First-principles data

| formula | case | theory | remark | result |
|---|---|---|---|---|
| non-crystalline In–Ga–Zn oxide with [In]:[Ga]:[Zn] = 10:1:1 | Ga atom (bonded to 5 O; 3.65 Å from the defect) at interstitial H (charge -1; as H on metal; nearest metals In at 1.7 Å, In at 2.0 Å, In at 3.1 Å, In at 3.5 Å and Ga at 3.7 Å) | DFT (r2SCAN) | such values missed their lab check; a learned potential made the glass; usually not the lowest form at this charge | ⁷¹Ga quadrupole coupling constant (C_Q) 20.6 MHz; asymmetry η$_{Q}$ of the quadrupole coupling tensor 0.66 |
| B at the coincidence interface of Cu(111) with N-terminated WC-type TaN(0001) | one solute atom per 0.66 nm², matched at 4:3 surface cells, rotated by 30°, TaN strained by -0.6% and -0.6% | DFT (r2SCAN) | this method missed its lab check; an idealized interface, with no sites tried inside the TaN; the fracture surfaces are metastable | Δ(2γ_int) per solute atom in the Rice-Wang model, solute on the Cu fracture surface (negative = embrittling) 1.31 eV; ΔW$_{sep}$ per unit area, solute staying with the Cu slab on separation 0.32 J m⁻² |
| Si(111), with one F on each top Si atom | etch step (*Si)3Si• + PF5(g) → (*Si)3SiF + PF4(g) (the dangling bond taking F from PF5), 1.15 nm² cell | transition-state theory on HSE06-D3(BJ)//r²SCAN+rVV10 with a ωB97M-V cluster correction | r2SCAN+rVV10 missed its lab check on barriers; semilocal DFT tends to lower or remove radicals' barriers | log10 of the rate constant (s⁻¹) from the adsorbed state at 25 °C -5.5; log10 of the rate constant (s⁻¹) from the adsorbed state at 250 °C 2.0 |
| non-crystalline In–Ga–Zn oxide with [In]:[Ga]:[Zn] = 1:1:4 | hydroxyl's O at interstitial H (charge +1) | r²SCAN with a full core hole | such values missed their lab check; a learned potential made the glass; most sites include a lasting rearrangement of the glass | mean O K-edge absorption onset over the 5 sites bonded to 3 Zn (cross-section threshold 0.25 Mb, 1 eV broadening, calibrated to the measured ZnO peak) 533.64 eV; centroid of the O K-edge X-ray absorption spectrum between 528 and 548 eV, broadened by 1 eV, aligned to the experimental peak of ZnO and averaged over 23 sites 539.50 eV; O K-edge absorption centroid (528–548 eV, 1 eV broadening, calibrated to the measured ZnO peak, minimum over 23 sites) 539.11 eV; O K-edge XANES centroid energy (max. of 23 sites, range 528–548 eV, broadening 1 eV, calibrated to the expt. ZnO peak) 539.88 eV; 1σ scatter in the centre of gravity of the oxygen K-edge absorption among 23 sites 0.21 eV; centroid of the O K-edge X-ray absorption spectrum from 528 to 548 eV, broadened by 1 eV, aligned to the experimental peak of ZnO and averaged over the 4 O sites coordinated by 1 Ga and 2 Zn 539.58 eV |